First-principles data

[r2SCAN+rVV10] HF-adsorbed bixbyite In2O3(111) (3.4 HF/nm², initially bare), 1.78 nm² cell (remark: a rebuilt layer, which a real surface needn't reach; from a provisional projection): ⟨ICOHP⟩ of intact O–In back bonds, before modification, surface O sites taking up 1 added H = -4.11 eV, mean ICOHP of the intact O–In back bonds after modification, for surface O bonded to 1 added H = -2.91 eV